hexagonal GeSb<sub>4</sub>Te<sub>7</sub> (P-3m1), under biaxial strain of +2.4% in the (0001) plane
functional: r²SCAN+rVV10
unit cell dimension a: 4.377 Å
unit cell dimension c: 23.45 Å
calculated density: 6.200 g cm⁻³
average nearest-neighbor distance: 3.037 Å
shortest center-to-vertex distance in the Sb coordination polyhedron: 3.024 Å
longest Sb–neighbour distance in the first coordination sphere: 3.199 Å
experiment: unstrained GeSb4Te7 (hexagonal, P-3m1): a = 4.21, c = 23.65 Å; unstrained GeSb4Te7 (trigonal, P-3m1): density 6.503 g/cm³ (calculated from lattice parameters)

LaBe<sub>2</sub>N<sub>2</sub>Cl (P-6m2)
functional: MS2
electron effective mass m*: 0.82 m_e

Ba<sub>2</sub>H<sub>6</sub>CoO<sub>6</sub> (P2<sub>1</sub>/c), under biaxial strain of +3.6% in the (010) plane
functional: r²SCAN
highest spin moment of any atom: 2.548 μ_B

MoS<sub>2</sub>, 2D slab, in-plane uniaxial ε = +0.5%, ⊥ shortest lattice translation
functional: REBO (force field)
E<sub>strain</sub>: 0.317 meV/atom
in-plane uniaxial stress (+ tensile, − compressive): 0.702 N/m